DFT results

Compound, Symmetry, System, Theory, Average volume per atom [Å^3/atom]
SnRh6Mo, P4/mmm, -, N12, 14.5
Pb2CdS2Se, P3m1, -, DFT (PBEsol), 24.4
ZrNiAgAl, P-3m1, -, hybrid DFT (HSE06), 16.5
GaCu2AsSe4, I-42m, -, DFT (LDA), 22.0
AlMn2Ge, I4mm, -1% uniaxial strain along [110], optPBE-vdW, 13.7
Hf2RhZn, P4/mmm, -, DFT (r2SCAN), 17.5
PbCs2ClI5, I4mm, -, r²SCAN+rVV10, 42.6
Fr2CuAgO4, Amm2, +1% uniaxial strain along [100], DFT (r2SCAN), 24.5